Calculated properties

HSE06 (relaxed in HSE06) + transition-state theory with r²SCAN prefactors run on interstitial H in amorphous Ga-Zn oxide (Ga:Zn = 2:1), 168-atom sample no. 4 (remark: a learned potential made the glass; the activation energy is too high, to judge by measurements) finished: log₁₀(D₀ / cm² s⁻¹) for charge state +1, 100–400 °C = -0.4
r²SCAN + transition-state theory run on low-density amorphous InGaZnO4 (mass density 5.53 g/cm³) containing an H_i defect, number of atoms: 168, sample index: 8 (remark: a learned potential made the glass; the activation energy is too high, to judge by measurements) finished: log₁₀(D₀ / cm² s⁻¹) for charge state +1, 100–400 °C = -1.3
HSE06 + transition-state theory with r²SCAN prefactors run on interstitial H in amorphous In-Zn oxide (In:Zn = 1:2), 156-atom sample no. 6 (remark: a learned potential made the glass; the activation energy is too high, to judge by measurements) finished: log₁₀(D₀ / cm² s⁻¹) for charge state +1, 100–400 °C = -0.5